Simulation summary

plutonium trichloride (PuCl3) (P6_3/m) was studied in r²SCAN, where its max. atomic moment equals 4.79 μB, its μ_0M_s equals 0.57 T and its energy advantage of parallel spin alignment over the best alternative arrangement equals 1 meV per magnetic atom.

Within r²SCAN+U, rhombohedral LaNiO3 is found to have a max. atomic moment of 1.19 μB, a μ_0M_s of 0.20 T, an abs((N_↑ − N_↓)/(N_↑ + N_↓)) at E_F of 100 % and an energy advantage of parallel spin alignment over the best alternative arrangement of 36 meV per magnetic atom.

Y4CI5 (C2/m) was studied in r²SCAN+rVV10, from the Fermi surface, where its directionally averaged Drude plasma energy equals 1.63 eV.

Within r²SCAN, NaTbSi2O6 (P-1) (remark: 4f moments left out) is found to have a net magnetic moment μ of 0.00 μB/atom.

MgHfH4 (R-3m) was studied in PBEsol, where its net magnetic moment μ equals 0.00 μB/atom.

Within r²SCAN, MoZnB (Cmcm) is found to have a shear modulus of 93.5 GPa and an E-modulus of 241 GPa.

HgGaBSe4 (Pc) was studied in r²SCAN+rVV10, where its static dielectric constant equals 12.4.

Within r²SCAN, Sr3PbS4 (I4/mmm) (remark: or more) is found to have a hole effective mass in the heaviest direction of 50 m0.

Within r²SCAN, CaMgHg (Pnma) is found to have a planar-surface α_s of 28 %, a −ε_1/ε_2 at 350 nm of 1.10, an optical reflectivity at a wavelength of 350 nm of 59 %, a light transmittance τ_v of a layer of thickness 10 nm under daylight illumination of 32 %, a reflectance contrast between polarisations at 350 nm of 19 points and a ratio of the two largest principal plasma energies (smaller/larger) of 0.82.

Within HSE06, Ca3SnO (P6_3/mmc) is found to have a calculated direct band gap of 0.88 eV, a ρ of 3.63 g/cc and an E_hull (compound itself excluded from the hull) of 29 meV atom⁻¹.

Within HSE06, BaSnS2 (P2_1/c) is found to have a calculated direct band gap of 2.54 eV. Experimentally, it has a band gap of 2.4 eV (monoclinic).

Within r²SCAN, LiMg2In2 (Cmmm) (non-spin-polarized) is found to have a ρ of 4.40 g/cc, a cohesive energy of 2.16 eV/atom and a Fermi-level density of states of 0.306 per eV per atom.

Li2ThAs2 (P-3m1) was studied in HSE06, where its calculated direct band gap equals 1.82 eV, its ρ equals 5.93 g/cc and its E_hull (compound itself excluded from the hull) equals -23 meV atom⁻¹.

Ba2ZnSe3 (Pnma) was studied in DD-RSH-CAM with spin-orbit coupling, where its calculated minimum direct energy gap less the fundamental gap with the dielectric-dependent range-separated hybrid DD-RSH-CAM equals 0.00 eV.

Within Boltzmann equation in PET-MAD (on a structure that the potential relaxed and DFT didn't), Na2CaPbO4 (P2/m) (temperature: 300) is found to have a mean phonon thermal conductivity κ_ph at 300 K from the Peierls-Boltzmann equation with a learned interatomic potential of 4.20 W/m·K, a BTE-calculated κ_latt in the direction of easiest heat flow at 300 K (ML interatomic potential) of 5.80 W/m·K, a lattice thermal conductivity along the least conductive direction at 300 K (BTE, machine-learned potential) of 2.60 W/m·K, an anisotropy factor κ_lat(max)/κ_lat(min) at T = 300 K from the BTE with MLIP force constants of 2.25, a κ_L,avg (300 K, isotopically pure, BTE, MLIP) of 4.20 W/m·K and an average phonon linewidth-to-frequency ratio at 300 K from the Boltzmann transport equation with a machine-learned interatomic potential of 3.8 %.

AgCdVO4 (P1) was studied in r²SCAN, where its net magnetic moment μ equals 0.00 μB/atom.